Co at the Σ11 (332)[1-10] symmetric tilt grain boundary in fcc Cu (substituting for Cu, 3.34 solute atoms per nm²) was studied in PBEsol + Landauer transport (remark: the same calculation in r2SCAN missed its lab check on pure metals' clean boundaries; the solute hardly binds there; the solute's site lies off the boundary plane; what a magnetic solute adds depends strongly on the functional; may not be converged), where its RA_↑ equals 0.400 fΩ m² and its RA of the spin-down channel alone equals 0.992 fΩ m². Within r2SCAN + Landauer transport, Mn substituting for Al at the Σ3 (111)[1-10] symmetric tilt grain boundary in CsCl-type RuAl (1.62 solute atoms per nm²) (remark: this method missed its lab check on pure metals' clean boundaries; the solute hardly binds there; the solute's site lies off the boundary plane; what a magnetic solute adds depends strongly on the functional; may not be converged) is found to have a RA_↑ of 3.62 fΩ m² and a RA of the spin-down channel alone of 2.93 fΩ m².